Computed values

PBEsol predicts that the (11-20) surface of SrAuAg [P-6m2] (9.4 Å film) (remark: doubtful) has a work function Φ of 3.46 eV.
PBEsol predicts that O_{N} (site 1 of 7) in Ga₄Al₃N₇ [#160] (x_O = 4.76%) has a calculated widest DOS gap near the Fermi level E_F of 1.848 eV and a calculated energy gap between occupied and unoccupied states of 0.000 eV.
WC predicts that neutral V_{Ru} in YRuZn₂ [#139] (supercell size: 32 atoms) has an average DOS within approximately ±0.4 eV of the Fermi level of 0.416 states/eV per atom.
HSEsol gives Mg₂Ni₃As [#194] a calculated band-gap energy of 0.00 eV.